Q: What does PET-OMat-S (machine-learned potential) give for YCuOSe (P4/nmm) (remark: without LO-TO splitting)?
A: The ω_max(Γ) is 509 cm-1.

Q: What does HSE06+D3 give for H2AlI5 (P1) (remark: without LO-TO splitting)?
A: The ω_max(Γ) is 2196 cm-1.

Q: What does N12 give for In4As3Sb (R3m) (-1.5% biaxial (0001) strain at constant perpendicular cell length) (remark: without LO-TO splitting)?
A: The ω_max(Γ) is 221 cm-1.

Task: estimate the PBEsol result for TaGe (Fm-3m) (remark: without LO-TO splitting).
Answer: ω_max(Γ) 244 cm-1